Calculated properties

gaseous MoO2Cl(NEt2)⁺, doublet, cation of: chloro(diethylamido)dioxomolybdenum
functional: ωB97X-D3(BJ)
remark: the ion is at best metastable
Mo–O interatomic distance (central atom to ligand): 1.652 Å
d(Mo–Cl): 2.219 Å
d(Mo–N): 2.088 Å
Cl–Mo–N valence angle: 114 °
minimum Cl-Mo-O angle: 112 °
θ_max(Cl–Mo–O): 114 °